crystal  space group  theory  remark  result  experiment
LiTlCd2FeS4  P3m1  r²SCAN  -  max. atomic moment 3.29 Bohr magnetons; saturation magnetic polarisation J$_{s}$ 0.00 T; energy by which FM order is favored over the best competing order -75.5 meV per magnetic atom  -
orthorhombic Cr1 Ge2 O6  Fdd2  r²SCAN  the magnetic order is undecided  max. atomic moment 1.73 Bohr magnetons; saturation magnetic polarisation J$_{s}$ 0.28 T; energy by which FM order is favored over the best competing order 0.0 meV per magnetic atom  -
Heusler Rh$_{2}$MnGe  -  r2SCAN+rVV10  -  max. atomic moment 3.86 Bohr magnetons; saturation magnetic polarisation J$_{s}$ 1.07 T; magnitude of the spin polarisation of the Fermi-level density of states 85 %; energy by which FM order is favored over the best competing order 155 meV per magnetic atom  saturation moment per atom = 1.16 μB (L2_1 Heusler)
trigonal Pd1 Sb3 V3  P3$_{1}$12  r2SCAN+rVV10  -  max. atomic moment 2.10 Bohr magnetons; saturation magnetic polarisation J$_{s}$ 0.09 T; magnitude of the spin polarisation of the Fermi-level density of states 74 %  -
monoclinic Ga2 Ge1 Mg1 Mo2 O10  P2/c  r²SCAN  -  max. atomic moment 0.61 Bohr magnetons; saturation magnetic polarisation J$_{s}$ 0.00 T; energy by which FM order is favored over the best competing order -59.5 meV per magnetic atom  -
PdC  P-3  r2SCAN+rVV10  the magnetic order is undecided  max. atomic moment 0.47 Bohr magnetons; saturation magnetic polarisation J$_{s}$ 0.21 T; magnitude of the spin polarisation of the Fermi-level density of states 78 %; energy by which FM order is favored over the best competing order 0.0 meV per magnetic atom  -
Mo3O5  P-1  r2SCAN+U  -  max. atomic moment 1.59 Bohr magnetons; saturation magnetic polarisation J$_{s}$ 0.00 T  -
rhombohedral Nb1 S6 Si1 Sn2  R-3m  r2SCAN+rVV10  the magnetic order is undecided  max. atomic moment 0.20 Bohr magnetons; saturation magnetic polarisation J$_{s}$ 0.02 T; magnitude of the spin polarisation of the Fermi-level density of states 21 %; energy by which FM order is favored over the best competing order 3 meV per magnetic atom  -
Sr2NiRh2  P-3m1  r²SCAN  the magnetic order is undecided  max. atomic moment 0.56 Bohr magnetons; saturation magnetic polarisation J$_{s}$ 0.00 T; magnitude of the spin polarisation of the Fermi-level density of states 0.00 %; energy by which FM order is favored over the best competing order -1 meV per magnetic atom  -
orthorhombic Cr2 O9 W2  Pmmn  r²SCAN  -  max. atomic moment 2.26 Bohr magnetons; saturation magnetic polarisation J$_{s}$ 0.00 T; energy by which FM order is favored over the best competing order -15 meV per magnetic atom  -
Y5B  I4/m  r²SCAN  -  max. atomic moment 0.21 Bohr magnetons; saturation magnetic polarisation J$_{s}$ 0.00 T; magnitude of the spin polarisation of the Fermi-level density of states 0.00 %; energy by which FM order is favored over the best competing order -20 meV per magnetic atom  -
CrS2  Fd-3m  r²SCAN  -  max. atomic moment 2.46 Bohr magnetons; saturation magnetic polarisation J$_{s}$ 0.45 T; magnitude of the spin polarisation of the Fermi-level density of states 78 %; energy by which FM order is favored over the best competing order 69 meV per magnetic atom  -
monoclinic F2 Na1 O4 S1 V1  P2$_{1}$/m  r2SCAN+U  -  max. atomic moment 1.54 Bohr magnetons; saturation magnetic polarisation J$_{s}$ 0.00 T; energy by which FM order is favored over the best competing order -2 meV per magnetic atom  -
monoclinic Gd1 S2  P2$_{1}$/c  r²SCAN  -  max. atomic moment 6.98 Bohr magnetons; saturation magnetic polarisation J$_{s}$ 0.00 T; energy by which FM order is favored over the best competing order -3 meV per magnetic atom  -
monoclinic Al1 O5 Ru1 V1  P2/c  r2SCAN+U  -  max. atomic moment 1.26 Bohr magnetons; saturation magnetic polarisation J$_{s}$ 0.00 T; magnitude of the spin polarisation of the Fermi-level density of states 100 %  -
monoclinic Fe1 Hf1 Mn1 N3  Pm  r²SCAN  -  max. atomic moment 3.38 Bohr magnetons; saturation magnetic polarisation J$_{s}$ 0.00 T; magnitude of the spin polarisation of the Fermi-level density of states 100 %; energy by which FM order is favored over the best competing order -396 meV per magnetic atom  -